VMoC2 (P3m1), 2 + 2 superlattice by PET-OMat-S (machine-learned potential) -> B0 324 GPa
cubic RbBaP (F-43m, no. 216) by vdW-DF-cx -> harmonic average of the effective mass of holes over crystal directions 1.157 m_0
HfTiZr2S2Se6 (Pm), 1 + 1 superlattice by LAK (remark: doubtful: it includes the strain energy of another functional's geometry) -> formation energy -1.48 eV/atom
orthorhombic Hf2Al (Cmcm, no. 63) by PET-MAD-S 1.6 (machine-learned potential) -> formation energy -0.24 eV/atom
monoclinic K2AlInSb2 (P2_1/m, no. 11), 4 + 4 superlattice by SG4 -> computed VBM–CBM gap 0.18 eV
cubic CdCoNiIn (F-43m, no. 216) by OFR2 (remark: not the ground state) -> total magnetic moment per atom 0.28 μB/atom
hexagonal ordered Ta0.5Nb0.5B2 (P6/mmm, no. 191), 1 + 1 superlattice by HSE -> formation energy -0.77 eV/atom
Hf2IrPdSi2 (Pmc21), 1 + 1 superlattice by vdW-DF3-opt2 -> computed VBM–CBM gap 0.00 eV